First-principles data

* manganese diselenide (R-3m, #166): rev-vdW-DF2 D_calc 5.822 g/cm^3, average nearest-neighbor distance 2.456 angstrom, cell length a 3.449 angstrom, length of lattice vector c 35.37 angstrom, average nearest-neighbor distance at the 3-coordinate Se site 2.457 angstrom
* VSnSe3Te (Cm, #8), lattice parameters set to VPtSe3Te values: r²SCAN+D3(BJ) average nearest-neighbor distance 2.565 angstrom, average nearest-neighbor distance at the 6-coordinate Sn site 2.703 angstrom
* ordered Sc4.5Al1.5N (P-3m1, #164): r2SCAN meta-GGA cell volume per atom 18.6 Å³/atom
* BeCu2SiSe4 (Pmm2, #25): HSE06 hybrid DFT theoretical E_gap 0.95 eV
* CsRb2Au3Sb2 (R-3m, #166): r²SCAN+D3(BJ) cell volume per atom 33.3 Å³/atom
* HgTaNi2 (P4/mmm): r2SCAN meta-GGA D_calc 13.90 g/cm^3, average nearest-neighbor distance 2.627 angstrom, cell length a 3.134 angstrom, length of lattice vector c 6.067 angstrom, average nearest-neighbor distance at the 14-coordinate Hg site 2.942 angstrom
* CuSnS3 (P21/m, #11): PBEsol+DMFT theoretical E_gap 0.00 eV
* Al4CO4 (Cmc21), +0.5% uniaxial strain along [001]: r²SCAN+D4 theoretical lowest direct bandgap 4.525 eV
* VCrCl4I2 (C2/m, #12): CAM-B3LYP (remark: not the ground state) largest atomic spin magnetic moment 2.926 μ_B
* Ru3Ir2Co2 (R-3m): DFT (PBEsol) E_form 0.12 eV atom⁻¹
* W2MoCo2Ni7 (C2/m): HSE12s theoretical E_gap 0.00 eV
* C8H8O2Te2 (P-1, #2): HSE06+D3(BJ) theoretical E_gap 0.90 eV
* Sn2Pb2GeSTe4 (Imm2, #44), under biaxial strain of +0.5% in the (001) plane: DFT (PBEsol) cell volume per atom 30.3 Å³/atom
* MgCuP (P4/nmm, #129): BEEF-vdW cell volume per atom 15.4 Å³/atom
* Y3ScO6 (R-3, #148), +1.5% [0001] uniaxial strain: r2SCAN meta-GGA cell volume per atom 14.2 Å³/atom
* C3Si (Pmma), +4.5% biaxial strain in the (001) plane, other dimensions held: DFT (PBEsol) energy relative to the unstrained structure 62.13 meV atom⁻¹, mean in-plane stress σ∥ (positive = tensile) 25.39 GPa
* Ti6Co5Ir (Immm, #71), -1% [010] uniaxial strain: DFT (PBEsol) total magnetic moment per atom 0.39 Bohr magnetons per atom
* PbAgTeF (P4/nmm, #129): SOGGA cell volume per atom 21.4 Å³/atom
* ordered ScSb0.5As0.5 (R-3m, #166): rev-vdW-DF2 DOS near EF (about ±0.2 eV) 0.185 states/eV per atom, ⟨vF⟩ 6.316 10⁵ m/s
* C8H24N6NiO4 (P-1, #2): PBEsol+DMFT largest long-lived d-shell local moment in the paramagnetic state 1.782 μ_B, largest instantaneous d-shell moment m_inst 1.852 μ_B
* Na4TeO5 (I4, #79), lattice parameters set to Ag4TeO5 values: r2SCAN meta-GGA theoretical lowest direct bandgap 2.428 eV
* CdGa2HfO6 (P-6m2, #187): DFT (PBEsol) E_form -1.77 eV atom⁻¹
* LiGeBiTe3 (P3m1, #156): MACE-MPA-0 (machine-learned potential) cell volume per atom 29.4 Å³/atom
* lanthanum yttriate (R-3, #148): DD-PBE0 theoretical E_gap 6.22 eV